{"compound": "Fe4CoNi2", "space_group": "R-3m, #166", "system": "(10-14) surface plane", "method": "r2SCAN", "work function [eV]": 4.38}